purple plague (AuAl2), (111) surface, 13.9 Å film by r²SCAN => vacuum work function 4.36 eV
NbSnS4 (space group P2/m), ultrathin sheet, 4 layers by r²SCAN+D3(BJ) => vacuum work function 5.81 eV
WMoC2 (space group P-6m2), (11-20) surface, 7.2 Å film by BLYP => vacuum work function 3.90 eV
Ta2W2CN3 (space group Imm2), (100) surface, 4.4 Å film by r²SCAN => vacuum work function 4.29 eV
Pd2GaSb (space group Pmn21), (100) surface, 5.6 Å film by r²SCAN => vacuum work function 4.64 eV
NbWSi4 (space group C2/m), (100) surface, 12.1 Å film by PBE => vacuum work function 4.26 eV
Zr2CN (space group P4/mmm), (110) surface, 6.9 Å film by r²SCAN => vacuum work function 2.79 eV
MnCoPd2 (space group Pmmm), (110) surface, 4.4 Å film by revPBE => vacuum work function 4.55 eV
MoCr2Ge6 (space group C222), (001) surface, 6.7 Å film by LDA (remark: doubtful) => vacuum work function 4.45 eV
Zr2SSe2Te, ultrathin sheet by rev-vdW-DF2 (remark: doubtful) => vacuum work function 5.07 eV
WC-type niobium mononitride, (11-20) surface, 7.3 Å film by PBEsol => vacuum work function 4.14 eV [measured: NbN (phase not stated): work function 3.92 eV]
γ-triphosphorus pentanitride, (100) surface, 6.5 Å film by WC => vacuum work function 6.29 eV
MnP-type nickel monosilicide (space group Pnma), (100) surface, 5.2 Å film by revPBE => vacuum work function 4.70 eV [measured: NiSi (Pnma): work function 4.84 eV]
WMoSi4 (space group C2/m), (100) surface, 3.9 Å film by PBEsol => vacuum work function 4.47 eV
NbWC (space group P3m1), (11-20) surface, 7.7 Å film by LDA => vacuum work function 4.12 eV
HfTiGe2 (space group Amm2), (010) surface, 5.8 Å film by LDA => vacuum work function 4.10 eV